trimolybdenum silicide (Mo3Si) (space group Pm-3n), Sn_i diffusion / DFT-r2SCAN / Bader charge of Sn (in the lowest state) -0.31 e / magnetic moment of Sn (in the lowest state) 0 μB / relaxation volume (in the lowest state) 28.5 Å³ / shortest Sn-Mo distance (in the lowest state) 2.78 Å
dimerized Si(100) (2×1) with a monolayer of F, one on each dimer atom, Sn atom (in C6H18N3Sn; bonded to 3 N, and to F of the surface) of reacted Sn(NMe2)4 (split into C6H18FN3Sn (with F from the slab, with no bond to the surface) and C2H6N (on Si)), coverage 0.85 per nm² / r2SCAN on r2SCAN+rVV10 geometries (remark: other products may be lower) / Bader charge of Sn (ground state) 2.18 e / Bader charge of Sn (with the core hole, counting its charge) 2.39 e / adsorbate's gain of Bader electrons with the core hole (which overstates the charge transfer) 0.17
vanadium nitride (VN) (space group P-6m2), vacancy-assisted Sn migration, on N's site, paired with a vacancy of N / DFT-r2SCAN (remark: a structure wasn't relaxed in its final electronic state) / Bader charge of Sn (at the transition state) -0.30 e / magnetic moment of Sn (at the transition state) 0.04 μB / relaxation volume (at the transition state) 23.3 Å³ / shortest Sn-V distance (at the transition state) 2.30 Å / shortest Sn-N distance (at the transition state) 2.69 Å
Ti2CN (space group I4_1/amd), Sn_i diffusion, an ordered alloy / DFT-r2SCAN / Bader charge of Sn (in the lowest state) -0.29 e / magnetic moment of Sn (in the lowest state) 0 μB / relaxation volume (in the lowest state) 30.0 Å³ / shortest Sn-C distance (in the lowest state) 2.15 Å / shortest Sn-Ti distance (in the lowest state) 2.45 Å
interstitial Sn in a-SiCN:H with 21 at.% H, charge 0, mean over cells / DFT-r2SCAN (remark: the glass is a bond-switching model) / Bader charge of Sn (at the transition state of migration) 1.15 e / net spin moment (at the transition state of migration) 0.0 μB / distance from Sn to its nearest atom (at the transition state of migration) 1.89 Å / strain energy of the glass (at the transition state of migration) 2.91 eV
Ni2Al3 (space group P-3m1), vacancy-assisted Sn migration, on Al's site, paired with a vacancy of Al / DFT-r2SCAN (remark: in the lowest pair an atom of Ni has filled the Al vacancy and left its own site empty) / Bader charge of Sn (in the lowest state) -0.08 e / magnetic moment of Sn (in the lowest state) 0 μB / relaxation volume (in the lowest state) -2.4 Å³ / shortest Sn-Ni distance (in the lowest state) 2.56 Å / shortest Sn-Al distance (in the lowest state) 2.82 Å
Sn on Ta's site in amorphous Ni50Ta50, mean over sites / DFT-r2SCAN (remark: a learned potential made the glass) / Bader charge of Sn -0.27 e / Bader volume of Sn 18.5 Å³ / magnetic moment of Sn 0 μB / distance from Sn to its nearest atom 2.48 Å
niobium nitride (NbN) (space group P-6m2), Sn_i diffusion / DFT-r2SCAN / Bader charge of Sn (in the lowest state) -0.10 e / magnetic moment of Sn (in the lowest state) 0 μB / relaxation volume (in the lowest state) 30.2 Å³ / shortest Sn-N distance (in the lowest state) 2.01 Å / shortest Sn-Nb distance (in the lowest state) 2.47 Å
copper (Cu) (space group Fm-3m), cleavage through a sheet of Sn on Cu sites in the (111) plane, 6.03 Sn per nm² or 1 per 3 primitive cells of the plane, neutral cell, cut between atomic planes 2.06 Å apart, with Sn in the crystal before cleaving / DFT-r2SCAN / Bader charge of Sn 0.37 e / shortest Sn-Cu distance 2.527 Å